DFT results

low quartz (SiO₂), Zr on the Si site neighboring S on the O site, lowest-energy configuration for each charge state | HSE06 hybrid DFT (remark: the supercell may bias an open shell's anisotropy; not checked against measurements) | dE_f/dε_∥ ((001) biaxial strain, tension positive, charge state +1, EF = E_VBM) -87 meV/% | dE_f/dε for uniaxial stress ∥ [100] (ε > 0 in tension, q = +1, EF = E_VBM, min. over orientations) -88 meV/% | maximum strain derivative of the defect formation energy over orientations, uniaxial tension along [100], charge state +1, Fermi level at the VBM 43 meV/%
bare m-HfO₂(-111) surface, ordered monolayer of the carboxylic acid C8H8O2 (R-COOH → RCOO* + H*, R = benzyl, H* on a surface anion) | r²SCAN+rVV10 on rev-vdW-DF2 geometries (remark: this kind of calculation missed its lab check) | coverage Γ with the lowest energy per adsorbed molecule (2.29 or 4.58) 2.29 molecules/nm²
H/GaN(10-10) with 8.1 H atoms nm⁻² adsorbed on the originally clean surface, surface area of 0.99 nm² per cell | r²SCAN+rVV10 (remark: from a provisional projection) | initial-state average ICOHP of the back bonds to N left unbroken, for surface Ga that gains 1 added H neighbors -6.69 eV | final-state average ICOHP of the unbroken back bonds to N of surface Ga atoms having 1 added H neighbors -5.23 eV